First-principles data

Formula, Space group, expt., Functional, Remark, net magnetic moment μ [Bohr magnetons per atom]
ZrHgLa2O6, Pnnm, -, DFT-r2SCAN, -, 0.00
potassium metatitanate (K2TiO3), Cmc21, -, DFT-r2SCAN, -, 0.00
V2CrO7, C2, -, DFT-r2SCAN, -, 0.20
MgCoTe2O6, Pmc21, -, r2SCAN+U, -, 0.00
TcCuAc2O6, P-1, -, DFT-r2SCAN, -, 0.00
CrO2, Pnma, CrO2 (P42/mnm): saturation moment per atom 0.69 μB (low-temperature saturation value), DFT-r2SCAN, -, 0.67
RbSiF5, I4/mmm, -, r2SCAN+rVV10, -, 0.00
FeLaTeO6, P312, -, r2SCAN+U, -, 0.00
Na2SiS3, Cc, -, r2SCAN+rVV10, -, 0.00
ordered LiIn0.5Ga0.5Te2, I-4, -, DFT-r2SCAN, -, 0.00
La3VO5(OH)3, P21/m, -, r2SCAN+U+rVV10, the magnetic order is undecided, 0.07
CoNbAs, Pnma, -, DFT-r2SCAN, -, 0.27
IrZnLi4O6, Cm, -, DFT-r2SCAN, -, 0.00
Ir4Os2Hf2B, Imm2, -, DFT-r2SCAN, -, 0.00
ScLu2RbO5, C2/m, -, r2SCAN+rVV10, -, 0.00
CuLiO2, R-3m, -, DFT-PBEsol, -, 0.00
CuY2RbS4, Cmcm, -, r2SCAN+rVV10, -, 0.00
Ca3In2P4, Pnnm, -, DFT-r2SCAN, -, 0.00
Lu2TiRe2Si4, P21/c, -, DFT-PBE, -, 0.00
Ba(OH)2, Cm, -, r2SCAN+rVV10, -, 0.00
LuCuOSe, P4/nmm, -, DFT-HSE06, -, 0.00
cesium hexabromoniobate(V) (CsNbBr6), F-43m, -, DFT-r2SCAN, -, 0.00
RuNiCo4, P-6, -, DFT-r2SCAN, -, 1.49
Nb2TiO3, P4/mmm, -, r2SCAN+U, -, 0.00